Simulation summary

a-SiO$_2$ surface terminated by 4.1 Si-CH$_3$ nm⁻², reaction RuO4 → RuO4* (with its Ru=O added across a bond of the surface's Si, which opens), surface cell area 1.45 nm², p = 10 Pa; transition-state theory on optB88-vdW//r2SCAN+rVV10 (remark: r2SCAN+rVV10 missed its lab check on sticking probabilities; a lower, reacted state exists; may include the release of crowding strain; one patch of a glass that a learned potential made; the slab may have a lower form; with estimated vibrations); log10 k$_{fwd}$ (k$_{fwd}$ in s⁻¹, adsorbed reactant) at 250 °C: -6.1